Calculated properties

Crystal; Space group; Case; Theory; Remark; Result
CuAlAsBr; #24; (001) biaxial strain, ε = -1.6%; GGA-PBE; -; calculated smallest direct gap 1.187 eV
BaGaGeH; P3m1; +3% biaxial strain in the (11-20) plane; GGA-PBE; without LO-TO splitting; highest zone-center phonon 1062 cm-1
CoFePd3Ni3; P-4m2; -; revTPSS; -; magnetic moment 1.02 μB/atom
Sr2HfTiO6; Amm2; +1.2% uniaxial strain along [100]; r²SCAN; -; electron effective mass 1.83 m_e